Computed values

1. orthorhombic NaLiAg2Cl4 (Pmm2, #25), neutral silver-on-lithium antisite, 32-atom host supercell, chemical potentials taken from the elemental phases: PBEsol defect formation enthalpy ΔHf 2.8 eV
2. tetragonal Fe2PCl (P4mm, #99), isolated sheet, 1L: LDA (remark: doubtful) density of states N(E) averaged over approximately EF ± 0.2 eV 0.756 states/eV per atom
3. trigonal GeSi3C3Sn (P3m1, #156), germanium-site aluminum, 1/4 substitution: LDA density of states N(E) averaged over approximately EF ± 0.4 eV 0.150 states/eV per atom
4. BaPCl (Cc): LAK calculated smallest direct gap 1.260 eV
5. CdZnSe2 (P3m1), (11-20) surface, 10.3 Å film: PBEsol VBM depth below vacuum 5.7 eV
6. monoclinic Ca2TiMn2O8 (C2/m, #12): HSE06 highest spin moment of any atom 2.581 Bohr magnetons
7. orthorhombic Ta2W2CN3 (Fmm2, #42): PBE mass per unit volume 15.21 g/cm^3, mean nearest-neighbor separation 2.212 Å, a 5.734 Å, b 5.872 Å, lattice parameter c 10.16 Å, mean N–neighbor distance (6 nearest neighbors) 2.220 Å
8. orthorhombic Sn3ZnO4 (Amm2, #38): HSE06@PBE calculated smallest direct gap 2.663 eV
9. trigonal InBNSb (P3m1, #156): PBEsol elastic stiffness c33 224.6 GPa, elastic stiffness c44 28.45 GPa, ν (Hill average) 0.296, polycrystalline longitudinal sound velocity 4.967 km s⁻¹, aggregate shear-wave velocity VS 2.672 km s⁻¹, Debye temperature derived from elastic moduli 344.5 K
10. PbFCl-type BiOBr, neutral hydrogen interstitial defect, 24-atom host supercell, chemical potentials taken from the elemental phases: rVV10 defect formation enthalpy ΔHf 1.8 eV
11. tetragonal La4BiSb (I4mm, #107): SevenNet-0 (machine-learned potential) formation energy per atom -0.8 eV per atom
12. In2ClI (C2/m): PBE (remark: doubtful: it includes the strain energy of another functional's geometry) formation energy per atom -0.7 eV per atom
13. olivine-type Mn2SiS4, silicon-site antimony, 1/4 substitution: PBE (remark: not the ground state; doubtful: the moment doesn't fit the electron count, so bands are partly filled on this k-mesh) total spin magnetic moment of the cell 38.77 Bohr magnetons, highest spin moment of any atom 4.542 Bohr magnetons
14. trigonal PdTeSe (P3m1, #156): WC density of states N(E) averaged over approximately EF ± 0.4 eV 0.436 states/eV per atom
15. WPt2 (Immm): PBEsol density of states N(E) averaged over approximately EF ± 0.4 eV 0.508 states/eV per atom
16. Ta2C, thin (11-20)-oriented layer, with a thickness of about 8 Å: PBEsol calculated bandgap energy 0.0 eV
17. hexagonal Ba2PtAuAs2 (P-6m2, #187): PET-MAD-S 1.6 (machine-learned potential) (remark: without LO-TO splitting) highest optical phonon frequency at Γ 152 cm⁻¹
18. Cs2LiLuCl6 (Fm-3m): PBE a 10.55 Å; vs experimental value: a = 10.409 Å (elpasolite)
19. tetragonal TiSnO4 (I-4m2, #119), tin-site indium, 1/5 substitution: PBE a 3.897 Å, lattice parameter c 10.44 Å, avg. dopant–NN distance (6 neighbors) 2.173 Å, per-atom volume change ΔV/V0 1.075 %
20. cubic Ni (Fm-3m, #225), (111) surface plane, 6.0 Å slab: r2SCAN density of states N(E) averaged over approximately EF ± 0.2 eV 0.995 states/eV per atom, electron spin polarization in an energy window around EF -70.71 %, highest spin moment of any atom 0.795 Bohr magnetons
21. orthorhombic MgSn5O6 (Pmm2, #25): HSEsol calculated bandgap energy 0.4 eV
22. monoclinic Mg2WMoO8 (C2, #5): r2SCAN (remark: doubtful: it includes the strain energy of another functional's geometry) formation energy per atom -2.5 eV per atom
23. tetragonal NbP (I41md, #109), (110) surface plane, 7.1 Å slab: PBE surface energy per unit area 2.2 J/m2
24. monoclinic Hf5NbC6 (C2/m, #12), (010) surface plane, 14.7 Å slab: r2SCAN WF 3.3 eV